Simulation summary

V3TiZr2N8 in Cm, no. 8 by DFT-PBEsol (remark: doubtful: the cell and its end members may not have kept one structure) → E_mix (ref. ZrTi2N4 and ZrV2N4, both Cmcm) -2.888 meV per atom
Zr2Ti3VN8 in Cm by DFT (r2SCAN) (remark: doubtful: the cell and its end members may not have kept one structure) → E_mix (ref. ZrTi2N4 and ZrV2N4, both Cmcm) -12.73 meV per atom